DFT results

r2SCAN predicts that CoIrRuTa in Pmmm, no. 47 has a formation energy of -0.36 eV/atom.